## ullmannite-type IrSbSe (P213), Fe substituting for Ir, 1 in 8
HSE06 results
calculated widest gap in the density of states around E_F: 1.210 eV
calculated energy gap between occupied and unoccupied states: 1.210 eV
net spin magnetisation per cell: 1 μB
highest spin moment of any atom: 1.855 μB

## tetragonal LiNi2Zr2 (P4/mbm)
PBEsol results
E_form: -0.27 eV per atom